DFT results

According to r²SCAN, the (110) surface of MnFe3CoNi (P4mm) (5.2 Å film) (remark: doubtful) has a work function Φ of 4.6 eV.

At the MACE-MPA-0 (machine-learned potential) level, orthorhombic NbTaW7 (Fmm2, No. 42) shows a compression modulus of 341 GPa.